With PBEsol+U, we obtain for BiGa2FeO6 in R3, no. 146 (remark: not the ground state) a net magnetization of 0.50 Bohr magnetons per atom.
With HSE06, we obtain for CsTaBr6 in C2/m (on the lattice of CsTaCl6) an average nearest-neighbor distance of 2.649 angstrom and an average Br-site bond length (first coordination sphere) of 2.501 angstrom.